Calculated properties

formula & symmetry & case & method & remark & result \\
\hline
RbVBr3 & - & (10-10) thin film, roughly 13 Å in thickness, outermost Rb sites occupied by Cs & HSE06 & - & calculated band gap Eg 3.07 eV \\
Ag7Sn3 & C2/m & - & r2SCAN & - & mean density of states in a window of roughly ±0.4 eV centred on EF 0.301 states/eV per atom; G_VRH 15.47 GPa; E_Hill 43.68 GPa; νH 0.412; isotropic aggregate VP 3.294 km/s; polycrystalline shear wave velocity 1.276 km/s \\
LiLaSn2 & Cmcm & (001) surface, 11.3 Å film & HSE03 & - & vacuum work function 3.77 eV \\
CaScSe2(100) surface & P4/nmm & film thickness 6.0 Å & PBEsol & - & E_surf 0.91 J/m² \\
Ti4AuGaC2(11-20) surface & P-6m2 & film thickness 7.6 Å & PBEsol & - & vacuum work function 3.48 eV \\
Hf2PdCu2(100) surface & P4/mbm & film thickness 6.8 Å & PBEsol & - & E_surf 2.06 J/m² \\
Bi4S3OTe2 & C222 & - & PBEsol & - & heat of formation -0.29 eV/atom \\
Ni2Pt2TiSi3 & P2 & - & PBEsol & - & heat of formation -0.55 eV/atom \\
Bi2Te2Se(010) surface & P21/m & film thickness 10.8 Å & BLYP & doubtful: the cell's symmetry or starting geometry may have kept it from a lower structure & E_vac − E_CBM 4.50 eV \\
AgCuHgGeTe4 & I-4 & neutral Te-on-Ge antisite, 32-atom cell, from the pure elements & PET-MAD-S 1.6+D3(BJ) (machine-learned potential) & - & defect formation enthalpy ΔHf 1.40 eV \\
ordered In0.75Ga0.25P0.5Sb0.5 & Pm & neutral Sb vacancy (VSb) (next to 1 Ga and 3 In), relative to the pure elements, supercell of 32 atoms & mBEEF & doubtful: it includes the strain energy of another functional's geometry & defect formation enthalpy ΔHf 1.13 eV \\
Mg2Cd3HgTe6 & P3m1 & neutral Mg vacancy (VMg) (site 2 of 2), 36 atoms per supercell & r2SCAN & - & mean outward NN displacement Δr around the defect -0.169 angstrom; largest host-atom relaxation distance 0.251 angstrom \\
Pt5NiCu4 & P4/mmm & (110) surface, 3.8 Å film & HSE06 & - & mean density of states in a window of roughly ±0.2 eV centred on EF 0.387 states/eV per atom; degree of spin polarisation around EF -28.62 %; largest on-site spin moment 1.474 Bohr magnetons \\
Zr2Ni2Ag & P4/mbm & - & PBEsol & - & heat of formation -0.40 eV/atom \\
La3Pd3Ge & Imm2 & (010) surface, 4.3 Å film & r2SCAN & - & vacuum work function 3.04 eV \\
ZnCd3Hg2S4Se2 & P1 & - & sX-LDA & doubtful: it includes the strain energy of another functional's geometry & energy relative to the composition-weighted average of Cd3Hg3S4Se2 and Zn3Cd3S4Se2 in their P1 forms -4.920 meV per atom \\